Calculated properties

Crystal & Symmetry & Case & Theory & Remark & Result \\
\hline
moncheite (PtTe2) & - & Pb substituting for Pt (Pb_Pt), 1 out of 9 & sX-LDA & - & density of electronic states g(E) within roughly 0.4 eV on either side of the Fermi level 0.359 states/eV per atom \\
rhombohedral AgCu2Al4 & R-3m & neutral Cu monovacancy (V_Cu), 28-site supercell, all Δμ = 0 relative to the elemental phases & vdW-DF-cx & doubtful: it includes the strain energy of another functional's geometry & formation energy 0.9 eV \\
trigonal Ta2Pt2Se5Te3 & P3m1 & neutral Se on the Te site (Se_Te) (site 2 of 3), 36 atoms per supercell & SOGGA & - & density of electronic states g(E) within roughly 0.4 eV on either side of the Fermi level 0.419 states/eV per atom \\
orthorhombic MgB2C2 & Pnnm & (001) surface, 9.7 Å thick & r2SCAN & - & CBM depth below vacuum 3.6 eV \\